Computed values

crystal & space group & system & functional & remark & result \\
\hline
Ru$_{2}$Al$_{3}$ & I4/mmm & Ar interstitial migration & r2SCAN+rVV10 on rescaled r2SCAN geometries & not checked against measurements; the small cell strains the interstitial, raising its energy; the small cell strains the saddle, raising its energy; a lower path may have been missed & activation barrier for 3D migration neglecting zero-point vibrational energy 2.00 eV; energy barrier to diffusion in 3D with zero-point vibrational energy from r2SCAN 1.99 eV \\
NbSi$_{2}$ & P6$_{2}$22 & C interstitial migration & r²SCAN & not checked against measurements & activation barrier for 3D migration neglecting zero-point vibrational energy 1.19 eV; ZPE-corrected migration barrier for 3D diffusion 1.17 eV \\
TiAl & P4/mmm & Br migration by the interstitial mechanism & RPBE on rescaled r2SCAN geometries & not checked against measurements; run without spin, though r2SCAN would give the crystal moments & activation barrier for 3D migration neglecting zero-point vibrational energy 1.61 eV; energy barrier to diffusion in 3D with zero-point vibrational energy from r2SCAN 1.59 eV \\
TaC & Fm-3m & I interstitial migration, in its equilibrium configuration I kicks out a host C atom and occupies its site & PBEsol on rescaled r2SCAN geometries & not checked against measurements; the small cell strains the interstitial, raising its energy; the small cell strains the saddle, raising its energy; a lower path may have been missed & activation barrier for 3D migration neglecting zero-point vibrational energy 5.28 eV; energy barrier to diffusion in 3D with zero-point vibrational energy from r2SCAN 5.27 eV \\
MoP & P-6m2 & N interstitial migration & PBEsol on rescaled r2SCAN geometries & not checked against measurements & activation barrier for 3D migration neglecting zero-point vibrational energy 2.30 eV; energy barrier to diffusion in 3D with zero-point vibrational energy from r2SCAN 2.25 eV \\
Nb2N & P-31m & F migration by the interstitial mechanism & r²SCAN & not checked against measurements; the barrier for three-dimensional diffusion is at rougher settings; one hop wasn't confirmed by a DFT saddle, so a barrier may be higher & activation barrier for 3D migration neglecting zero-point vibrational energy 1.33 eV; ZPE-corrected migration barrier for 3D diffusion 1.31 eV \\
ZrC & Fm-3m & F interstitial migration, in its equilibrium configuration F kicks out a host C atom and occupies its site & RPBE on rescaled r2SCAN geometries & not checked against measurements; reaching this path from the most stable site may cost more & activation barrier for 3D migration neglecting zero-point vibrational energy 3.27 eV; energy barrier to diffusion in 3D with zero-point vibrational energy from r2SCAN 3.29 eV \\
ZrB2 & P6/mmm & C migration by the interstitial mechanism, on the way C takes a site of B and pushes that atom out & r2SCAN+rVV10 on rescaled r2SCAN geometries & not checked against measurements & activation barrier for 3D migration neglecting zero-point vibrational energy 2.50 eV; energy barrier to diffusion in 3D with zero-point vibrational energy from r2SCAN 2.44 eV \\
Ti$_{5}$Si$_{3}$ & P6$_{3}$/mcm & Cl interstitial migration & PBEsol on rescaled r2SCAN geometries & not checked against measurements & activation barrier for 3D migration neglecting zero-point vibrational energy 6.43 eV; energy barrier to diffusion in 3D with zero-point vibrational energy from r2SCAN 6.42 eV \\
Au & Fm-3m & F interstitial migration & r²SCAN & not checked against measurements & activation barrier for 3D migration neglecting zero-point vibrational energy 0.37 eV; ZPE-corrected migration barrier for 3D diffusion 0.35 eV \\
TiAlN$_{2}$ & I4$_{1}$/amd & I interstitial migration, in its equilibrium configuration I kicks out a host N atom and occupies its site & RPBE on rescaled r2SCAN geometries & not checked against measurements; the small cell strains the interstitial, raising its energy; the small cell strains the saddle, raising its energy; a lower path may have been missed; reaching this path from the most stable site may cost more & activation barrier for 3D migration neglecting zero-point vibrational energy 3.80 eV; energy barrier to diffusion in 3D with zero-point vibrational energy from r2SCAN 3.79 eV \\
IrSi & Pnma & I interstitial migration, in its equilibrium configuration I kicks out a host Si atom and occupies its site & r2SCAN+rVV10 on rescaled r2SCAN geometries & not checked against measurements; the lowest interstitial has a host atom off its site, which may take a high barrier to reach; the small cell strains the interstitial, raising its energy; the small cell strains the saddle, raising its energy; a lower path may have been missed; reaching this path from the most stable site may cost more & activation barrier for 3D migration neglecting zero-point vibrational energy 3.25 eV; energy barrier to diffusion in 3D with zero-point vibrational energy from r2SCAN 3.24 eV \\
Mo$_{3}$Al & Pm-3n & B interstitial migration & r²SCAN & not checked against measurements & activation barrier for 3D migration neglecting zero-point vibrational energy 0.61 eV; ZPE-corrected migration barrier for 3D diffusion 0.57 eV \\
Ta & P4$_{2}$/mnm & B interstitial migration & PBEsol on rescaled r2SCAN geometries & the same calculation in r2SCAN missed its lab check on diffusivities & activation barrier for 3D migration neglecting zero-point vibrational energy 1.12 eV; energy barrier to diffusion in 3D with zero-point vibrational energy from r2SCAN 1.08 eV \\
V & Im-3m & Cl migration by the interstitial mechanism & r2SCAN+rVV10 on rescaled r2SCAN geometries & not checked against measurements; run without spin, though r2SCAN would give the crystal moments & activation barrier for 3D migration neglecting zero-point vibrational energy 0.71 eV; energy barrier to diffusion in 3D with zero-point vibrational energy from r2SCAN 0.69 eV \\
TiB$_{2}$ & P6/mmm & Cl interstitial migration & RPBE on rescaled r2SCAN geometries & not checked against measurements; the barrier for three-dimensional diffusion is at rougher settings; one hop wasn't confirmed by a DFT saddle, so a barrier may be higher & activation barrier for 3D migration neglecting zero-point vibrational energy 2.09 eV; energy barrier to diffusion in 3D with zero-point vibrational energy from r2SCAN 2.08 eV \\
CoAl & Pm-3m & Br interstitial migration & r2SCAN+rVV10 on rescaled r2SCAN geometries & not checked against measurements; run without spin, though r2SCAN would give the crystal moments; the small cell strains the interstitial, raising its energy; the small cell strains the saddle, raising its energy & activation barrier for 3D migration neglecting zero-point vibrational energy 0.50 eV; energy barrier to diffusion in 3D with zero-point vibrational energy from r2SCAN 0.49 eV \\